Computed values

F_i in tetragonal ZrSiO4 (zirconium orthosilicate) (I41/amd) was studied in r2SCAN with HSE06 band edges (remark: a lower state may be missing; such peaks were too low in GaN), where its emission maximum assuming radiative electron capture by a center of charge 0 equals 2.73 eV. F_i in tetragonal ordered Mg0.5Zn0.5Se (P-4m2) (ordered alloy) was studied in r2SCAN+rVV10 with HSE06 band edges + a polaron self-interaction correction (remark: a lower state may be missing; a charge may not be stable; such peaks were too low in GaN), where its emission maximum assuming radiative electron capture by a center of charge 0 equals 0.95 eV.